First-principles data

oxygen interstitial (O_i) in the vicinity of the SiO2–4H-SiC(11-20) interface, 1.7 Å into the amorphous SiO2 from interface 1, bonded to 1 O + 1 Si at charge 0, bonded to 2 Si at charge -2 / HISS (remark: one site in one model; its rebonding leaves an atom further out short of a bond; its depth differs with its charge; the same calculation in HSE06 missed its lab check) / trap energy ET − EV for the 0/-1 transition, with EV of 4H-SiC 0.74 eV / trap energy ET − EV for the -1/-2 transition, with EV of 4H-SiC 2.29 eV